DFT results

formula  system  method  new Ga-O bond length in the product [Å]  new H-O bond length in the product [Å]
hydroxylated monoclinic HfO2(-111) with 2.3 terminal and 2.3 bridging OH/nm²  reaction O-GaEt2* + H2O → O-GaEt(OH)* + C2H6 (co-reactant's ligand exchange; following O-H* + GaEt3 → O-GaEt2* + C2H6; the grafted Ga is bonded to one O and one OH of the surface), surface cell area 1.31 nm²  r2SCAN+rVV10  1.91  0.97